Computed values

Task: estimate the DD-PBE0 on HSE06 geometries result for a silicon–vacancy defect pair (Si_{Ga}–Vac_{Ga}) in wurtzite gallium mononitride [P6_3mc] (charge +1, spin 3/2, about C1 symmetry, nucleus: Ga with 4 N at 1.93 to 1.94 Å, 1.93 Å from the atom with the most spin) (remark: a state with opposed spins is lower; the ground state is unsure).
Answer: nuclear quadrupole coupling constant (NQCC) of gallium-69 10.0 MHz and atomic spin population (Voronoi partitioning) -0.003 electrons